Computed values

Crystal & Symmetry & Theory & Result \\
\hline
ordered Mo$_{0.5}$W$_{0.5}$O$_{3}$ & No. 2 & PBEsol & mean electron effective mass 0.72 electron masses \\
InScAlN$_{3}$ & No. 12 & HSE06 & formation energy -0.93 eV per atom \\